Calculated properties

Q: What does r2SCAN on r2SCAN+rVV10 geometries give for a self-supporting (011)-cut sheet of orthorhombic HfO₂ (polar space group Pmn2_1, No. 31) made up of 2 layers of cations (indexed on a 3.4 × 5.1 × 3.8 Å cell, bare, faces named by its polarization as cut) (remark: not checked against measurements)?
A: The energy of the uncleaved crystal above the bulk monoclinic phase (space group P21/c) is 125.0 meV per cation.

Q: What does scalar-relativistic MP2 give for an isolated pair of neutral Zn atoms (lowest electronic state found, relative to the separate atoms) (remark: not checked against measurements)?
A: The interaction energy ΔE_int at 2.4 Å is 0.325 eV, the interaction energy ΔE_int at 2.6 Å is 0.131 eV and the interaction energy ΔE_int at 2.8 Å is 0.036 eV.